Calculated properties

- cyclo[CCCHCH(O)CH](ads) → CHCCCHCHO(ads) on Rh(100): harmonic transition-state theory on r2SCAN+rVV10//rev-vdW-DF2 (remark: the same calculation in rev-vdW-DF2 missed its lab check on barriers) log10 k_f(200 °C) in s⁻¹ 1.4, log10 k_f(300 °C) in s⁻¹ 3.6, log10 k_f(400 °C) in s⁻¹ 5.2, log10 k_b(300 °C) in s⁻¹, backward reaction -4.2